{"formula": "NaLi3TiO4", "sg": "I41/a", "xc": "r2SCAN+rVV10", "calculated VBM–CBM gap [eV]": 5.10}
{"formula": "Ca6SnO8(311) slab", "sg": "Fm-3m", "xc": "r2SCAN meta-GGA", "γ_surf [J/m²]": 1.43}
{"formula": "NaLiSrGeO4", "sg": "I-4", "xc": "HSE06 hybrid DFT", "average volume per atom [A^3/atom]": 12.7}
{"formula": "Li3Y7Ge2S8", "sg": "P1", "xc": "r2SCAN meta-GGA", "D_calc [g/cc]": 3.92, "atomisation energy per atom [eV atom⁻¹]": 5.16}
{"formula": "Fe3Pd5", "sg": "Cmmm", "xc": "r2SCAN meta-GGA", "shear modulus G [GPa]": 66, "Young's modulus [GPa]": 177}
{"formula": "TlAgCd2S4", "sg": "P2221", "xc": "r2SCAN+rVV10", "D_calc [g/cc]": 5.49, "ΔE vs. competing phases [meV per atom]": 17, "atomisation energy per atom [eV atom⁻¹]": 3.05}
{"formula": "Na2Zn3O2Se2", "sg": "C2/c", "xc": "r2SCAN meta-GGA", "average volume per atom [A^3/atom]": 18.0}
{"formula": "Sc2NiGa2(106) slab", "sg": "Amm2", "case": "NSP calculation", "xc": "r2SCAN meta-GGA", "γ_surf [J/m²]": 1.40}
{"formula": "SrZn12", "sg": "I4/mmm", "case": "(101) surface", "xc": "r2SCAN meta-GGA", "γ_surf [J/m²]": 0.86}
{"formula": "tetragonal NiZn", "xc": "r2SCAN meta-GGA", "magnetic moment per atom [μB per atom]": 0.00}
{"formula": "Ge2MoN4", "sg": "P-6m2", "case": "temperature: 300, doping: 20", "xc": "r2SCAN's bands with HSE06's correction to the gap (with spin-orbit coupling)", "calculated bandgap including spin-orbit coupling (negative if the bands overlap) [eV]": 1.20}
{"formula": "Li5Mg2Cd2ZnTe5Br5", "sg": "Pmn21", "xc": "r2SCAN meta-GGA", "average volume per atom [A^3/atom]": 29.8}
{"formula": "Ag5Cd3Al4", "sg": "P-6m2", "xc": "DFT (PBEsol)", "magnetic moment per atom [μB per atom]": 0.00}
{"formula": "Mg2N", "sg": "P63mc", "xc": "r2SCAN+rVV10", "average volume per atom [A^3/atom]": 15.4}
{"formula": "Zn3WO6", "sg": "I-42m", "xc": "r2SCAN+rVV10", "D_calc [g/cc]": 6.86, "ΔE vs. competing phases [meV per atom]": 67, "atomisation energy per atom [eV atom⁻¹]": 4.96}
{"formula": "TaNbN2", "sg": "P-6", "xc": "r2SCAN meta-GGA", "D_calc [g/cc]": 11.00, "ΔE vs. competing phases [meV per atom]": -1, "atomisation energy per atom [eV atom⁻¹]": 7.35, "total density of states (TDOS) at EF [per eV per atom]": 0.11}